{"formula": "aqueous conversion of [Hf(HPO4)(OH)(H2O)4]⁺ (pentagonal bipyramidal, singlet, ligand bound by 2 phosphoryl O, protonated at phosphoryl O) to [Hf(HPO4)(OH)(H2O)5]⁺ (dodecahedral, singlet, ligand bound by 2 phosphoryl O, protonated at phosphoryl O)", "case": "balanced by liquid water; ligand, in any protonation state: phosphate", "xc": "ωB97M-V/SMD//B3LYP-D4 with no outer waters", "remark": "not checked against measurements", "standard ΔG at 25 °C [kJ mol⁻¹]": 14.6}
{"formula": "amorphous indium-zinc oxide (5:1 In:Zn)", "case": "In atom (bonded to 5 O; 2.81 Å from the defect) at an O vacancy with one H 3.7 Å away (charge -1; as H on metal; the missing O was bonded to 3 In; the metals nearest to the vacant site are In at 1.9 Å, In at 2.0 Å, In at 2.4 Å, In at 2.7 Å and Zn at 4.0 Å)", "xc": "r²SCAN", "remark": "such values missed their lab check, which had only other elements; a learned potential made the glass; the structure isn't a minimum in HSE06; it may ionize in a larger cell; metals trap two of the electrons, and in HSE06 such forms are almost never as stable as charge +1", "¹¹⁵In NQCC (C_Q) [MHz]": 240, "quadrupole asymmetry parameter η": 0.55}
{"formula": "amorphous indium-zinc oxide (1:2 In:Zn)", "case": "Zn atom (bonded to 4 O at 1.94 to 2.01 Å), non-defective cell, melt-quench realization 6", "xc": "HSE06 on r2SCAN geometries", "remark": "such values missed their lab check; a learned potential made the glass; the sign means little, as η is near 1", "⁶⁷Zn quadrupolar coupling constant C_Q [MHz]": -11.4}
{"formula": "initially bare Nb(110), after adsorbing 19.6 O per nm²", "case": "0.92 nm² cell", "xc": "r2SCAN+rVV10", "remark": "a rebuilt layer, which a real surface needn't reach; from a provisional projection", "ICOHP_avg,before of retained Nb–Nb back bonds for surface Nb that ends up bonded to 1 added O [eV]": -1.89, "average back-bond ICOHP to Nb after surface modification (unbroken bonds, surface Nb with 1 added O) [eV]": -1.66}
{"formula": "amorphous In2O3", "case": "O atom (bonded to 4 In at 2.08 to 2.29 Å) (the higher in coupling of 2 such), defect-free, quenched sample 6", "xc": "HSE06 on r2SCAN geometries", "remark": "such values missed their lab check; a learned potential made the glass", "C_Q (e²qQ/h) of ¹⁷O [MHz]": 2.39}
{"formula": "HF-mediated Ta–O bond scission in the Ta2O5 model cluster TaO(OH)2-OTaO(OH)2 in water", "case": "pathway with the entering group first bound to the metal, at 1 M etchant with 4 more explicit waters", "xc": "ωB97M-V/C-PCM//B3LYP-D4", "remark": "this method missed its lab check; includes the metal's uptake of water; the metal may hold too few waters; forms with a further bridge, which can be much lower, were left out", "Gibbs free energy of association of the separated reactants into the reactant complex at 25 °C [kJ mol⁻¹]": -142.4, "free energy of TS1 (Ta–F formation with H transfer) relative to the isolated reactants at 25 °C [kJ mol⁻¹]": -119.6, "G_rel of the 1st intermediate (intact bond, new metal-bound group other than H2O, T = 25 °C, referenced to separated reactants) [kJ mol⁻¹]": -189.7, "free energy at 25 °C of the second activated complex (2 hydrogen transfers) relative to the sum of the individual reactant free energies [kJ mol⁻¹]": -111.4, "Gibbs free energy of the second intermediate (bond intact, new non-water ligand on the metal) relative to the separated reactants at 25 °C [kJ mol⁻¹]": -157.6, "ΔG_PC relative to isolated reactants (T = 25 °C) [kJ mol⁻¹]": -153.6}
{"formula": "intermediate of the gas-phase ligand exchange MoOCl3 + Al(N(CH3)2)3 → MoO(N(CH3)2)Cl2 + Al(N(CH3)2)2Cl", "case": "doublet intermediate bearing both the old and the new bond", "xc": "ωB97X-D3(BJ)", "Al-Cl bond distance (bond that forms during the reaction) [Å]": 2.28, "aluminum-chlorine bond order from Mayer analysis for the bond that the reaction forms": 0.61}
{"formula": "rhombohedral bismuth selenide", "case": "carbon-for-selenium substitution, Wyckoff position 6c, coordinated by 3 Bi at an average distance of 2.85 Å", "xc": "HSE", "remark": "this charge state isn't settled", "minimum C–Se interatomic distance in charge state +6 [Å]": 1.82, "displacement of C from the lattice site in charge state +6 [Å]": 3.28, "minimum C–Se interatomic distance in charge state +5 [Å]": 1.85, "displacement of C from the lattice site in charge state +5 [Å]": 2.60, "minimum C–Se interatomic distance in charge state +4 [Å]": 1.85, "displacement of C from the lattice site in charge state +4 [Å]": 2.60}